First-principles data

isolated HfO2(100) slab of 12 cation layers cleaved from the bulk polar orthorhombic Pmn21 phase, indexing cell: 3.4 × 5.1 × 3.8 Å, adsorbates: none | r²SCAN+rVV10 (remark: not checked against measurements) | effective coordination number in cation layer 1 (counted from the surface, mean of both faces): 4.9 | effective coordination number in cation layer 2 (counted from the surface, mean of both faces): 6.4 | effective coordination number in cation layer 3 (counted from the surface, mean of both faces): 6.6 | effective coordination number in cation layer 4 (counted from the surface, mean of both faces): 6.7 | effective coordination number in cation layer 5 (counted from the surface, mean of both faces): 6.7 | effective coordination number in cation layer 6 (counted from the surface, mean of both faces): 6.7